Calculated properties

wurtzite aluminium nitride, defect pair of a scandium substitutional on aluminum and a silicon substitutional on aluminum, charge 0, spin 1/2, about C1 symmetry, nucleus: Al with 4 N at 1.86 to 1.91 Å, 5.29 Å from the atom with the most spin
functional: DD-PBE0 on HSE06 geometries
remark: the isotropic part lacks core polarization
isotropic ²⁷Al HFCC: 31.3 MHz
²⁷Al anisotropic hyperfine constant b (A∥ = a + 2b): 1.53 MHz